Computed values

Within HISS+SOC, Ba2Au (P-3m1) is found to have a volume per atom of 51.9 Å³ per atom.
Si2GeSn (P3m1) was studied in GFN1-xTB (tight binding), where its volume per atom equals 24.5 Å³ per atom.
Within PET-OMat-S (machine-learned potential), IrPt3 (Pm-3m) is found to have a volume per atom of 15.4 Å³ per atom.
Ni2PtMn (P4/mmm) was studied in r2SCAN, where its volume per atom equals 12.6 Å³ per atom.